Computed values

Al2Ge4O10(O2) in P-1 by DD-RSH-CAM with spin-orbit coupling -> theoretical band gap 7.45 eV
La5Sn2Bi2 in Cmce, wavelength: 633, thickness: 10 by PBEsol, for the best-conducting or the mean polarisation (remark: above a zero of ε1 at 0.63 eV that is too damped to count) -> energy of the lowest plasmon for the best-conducting or the mean polarisation 12.20 eV
AgZnGaTe3 in Cm by r²SCAN -> energy of formation -0.40 eV per atom
ZnInGaSe4 in I-4 by r²SCAN+rVV10 -> energy of formation -0.75 eV per atom
LaNi2B2 in C2/c by r²SCAN -> energy of formation -0.48 eV per atom
Y2Pt in Pnma by Ziman's formula (on r²SCAN's electron-phonon coupling, with PBEsol's spin-orbit correction) -> rise of the phonon-limited resistivity with temperature at 300 K in r2SCAN, with any correction for spin-orbit coupling 0.347 % per K
CoGa3 in P4_2/mnm by r²SCAN -> shear modulus 71 GPa, Young's modulus 176 GPa
La6MoO12 in R-3, (14-50) slab by r²SCAN+rVV10 -> surface energy 1.04 J/m²